DFT results

cubic RbPbRhF6 (F-43m) (under 2 GPa) was studied in WC, where its average electron effective mass equals 0.70 m₀.